DFT results

PdSi64 (P-43m) by Boltzmann equation in r²SCAN -> κL anisotropy (max/min) at 300 K from the r²SCAN phonon BTE 1.00, minimum over directions of the lattice thermal conductivity κl at 300 K from r2SCAN Boltzmann transport 7.82 W m-1 K-1, mean relative phonon linewidth at 300 K (BTE, r2SCAN) 1.64 %, average lattice thermal conductivity at 300 K from the Boltzmann transport equation with r2SCAN 7.82 W m-1 K-1, average lattice thermal conductivity at 300 K for a grain size of 20 nm (r2SCAN) 5.7 W m-1 K-1
Ca3CoN3 (P63/m) by Boltzmann equation in r²SCAN (remark: without scattering by spins) -> κL anisotropy (max/min) at 300 K from the r²SCAN phonon BTE 1.43, minimum over directions of the lattice thermal conductivity κl at 300 K from r2SCAN Boltzmann transport 7.37 W m-1 K-1, mean phonon thermal conductivity at 300 K calculated with the r2SCAN functional 8.44 W m-1 K-1